crystal; space group; case; theory; remark; result
Cu2Al2Te3S; C2; -; r2SCAN+rVV10 and r2SCAN; -; "max. longitudinal piezo coefficient e 0.10 C/m2; largest longitudinal piezoelectric modulus d 1.2 pC/N; largest shear component of the piezoelectric strain tensor 1.8 pC/N; magnitude of the hydrostatic piezoelectric coefficient d_h 0.9 pC/N; maximum longitudinal piezoelectric voltage coefficient g_33* 14.4 mV m/N; highest thickness coupling coefficient k_t² 0.1 %"
Ca6Si2NF; Fm-3m; electrons; r2SCAN with spin–orbit coupling; The undoped crystal's own electrons and holes change the coefficient by 10 μV/K or more up to 10¹⁸ per cm³ at 600 K and up to 10¹⁹ at 900 K, and the second set's often at heavier doping and lower temperature too. Those values, of which some even have their sign reversed, hang on the gap, and on giving electrons and holes the same relaxation time. r2SCAN usually makes a gap too narrow. HSE06 gives these bands a gap of 0.66 eV; "Seebeck coefficient S at T = 300 K and doping concentration 1e+18 cm⁻³ -345 uV/K; Seebeck coefficient S at T = 300 K and doping concentration 1e+19 cm⁻³ -166 uV/K; Seebeck coefficient S at T = 300 K and doping concentration 1e+20 cm⁻³ -56 uV/K"